Calculations on Pd2Co3Pt2Ni (I-4m2) with EAM (force field) (remark: without LO-TO splitting) yield a maximum zone-center phonon frequency (no LO-TO splitting) of 258 cm⁻¹.